According to AM05, ordered In₀.₅Sc₀.₅N (space group P6̄m2, hexagonal) (remark: doubtful: it includes the strain energy of another functional's geometry) has a ΔE relative to the P3̄m1 ordered structure (50% unlike pairs) of 33.41 meV/atom.